Simulation summary

Q: What does a learned potential, quasi-harmonic to first order, on a structure that the potential relaxed and DFT didn't give for tetragonal LuIr4B4 [P42/n]?
A: The α_L (directional avg., 300 K, ML potential) is 7.3 ×10⁻⁶ K⁻¹, the mean α_L (ML potential, 300–1000 K) is 8.3 ×10⁻⁶ K⁻¹, the MLIP-predicted mode-averaged Gruneisen parameter at T = 300 K is 2.03, the thermal pressure coefficient αK_T at 300 K (MLIP) is 6.02 MPa/K, the axial thermal expansivity along a at T = 300 K using a machine-learned force field is 6.5 ×10⁻⁶ K⁻¹ and the b-axis CTE at 300 K (ML potential) is 6.5 ×10⁻⁶ K⁻¹.

Q: What does r²SCAN give for a (331) slab of half-Heusler MgPdSb?
A: The surface energy γ is 0.96 J/m².

Task: estimate the r2SCAN+rVV10 result for monoclinic PbCdI4 [C2/m].
Answer: theoretical density 5.82 g cm⁻³, energy relative to the most stable decomposition products 15 meV/atom and E_coh per atom 2.41 eV atom⁻¹

Task: estimate the r²SCAN result for AcIrGaSn2 [P4/nmm] (no spin).
Answer: E_form -0.65 eV atom⁻¹